Computed values

the gas-phase dissociative ionization e⁻ + SH(OiPr) → SH⁺ + OiPr + 2 e⁻ by ωB97M-V//ωB97X-D3(BJ) (remark: not checked against measurements) -> minimum energy thermochemically required for the reaction at 0 K 13.01 eV
gas-phase dissociative electron attachment e⁻ + SbCl2(OMe) → SbCl2 + OCH3⁻ by B2GP-PLYP-D3(BJ)//ωB97X-D3(BJ) (remark: not checked against measurements) -> minimum energy thermochemically required for the reaction at 0 K 1.65 eV
gas-phase ion-pair formation e⁻ + CH2=NH → H2CN⁺ (rearranged) + H⁻ + e⁻, parent molecule: methanimine by CCSD(T)//ωB97X-D3(BJ) (remark: not checked against measurements) -> minimum energy thermochemically required for the reaction at 0 K 10.36 eV
the gas-phase ion-pair formation e⁻ + InMe2(O2CH) → InMe(O2CH)⁺ + CH3⁻ + e⁻ by B2GP-PLYP-D3(BJ)//ωB97X-D3(BJ) (remark: not checked against measurements) -> minimum energy thermochemically required for the reaction at 0 K 9.52 eV